Calculated properties

Calculations on K2CoNiF6 (P4/mmm) (-0.5% biaxial strain in the (001) plane) with DFT (PBEsol) (remark: doubtful: the run may have ended in a false, metastable or unconverged electronic or spin state) yield a density of states within about 0.2 eV of the Fermi level of 0.752 states/eV per atom, a spin polarisation near the Fermi level of -64.87 %, a largest spin moment on one atom of 2.617 μB, an energy relative to the unstrained cell of 0.259 meV/atom and a mean in-plane stress, positive in tension of -0.020 GPa.